Calculations on C substituting for one Ru atom at a depth of 3.0 Å in Ru(10-10) (C shifts off the site during geometry optimization) with r2SCAN+rVV10 on rescaled rev-vdW-DF2 geometries (remark: the same calculation in rev-vdW-DF2 missed its lab check on pure metals) yield a C-on-Ru formation energy E_form (chemical potentials: gas-phase CH4 − 2 H2 for C, elemental solid for Ru) of 4.66 eV and an energy change on moving the impurity to this site from an equivalent site 4.6 Å below the surface of -0.16 eV.
With scalar-relativistic r2SCAN, we obtain for an isolated system of one neutral rhenium atom and one neutral lead atom (pair potential normalized to the Coulomb repulsion of the bare nuclei, lowest electronic state obtained) (remark: not checked against measurements) a ratio of the interatomic potential to the unscreened nuclear Coulomb repulsion at 0.45 Å of 0.0410, a ratio of the interatomic potential to the unscreened nuclear Coulomb repulsion at 0.5 Å of 0.0316, a ratio of the interatomic potential to the unscreened nuclear Coulomb repulsion at 0.6 Å of 0.0196, a ratio of the interatomic potential to the unscreened nuclear Coulomb repulsion at 0.7 Å of 0.0128, a ratio of the interatomic potential to the unscreened nuclear Coulomb repulsion at 0.8 Å of 0.00852 and a ratio of the interatomic potential to the unscreened nuclear Coulomb repulsion at 0.9 Å of 0.00579.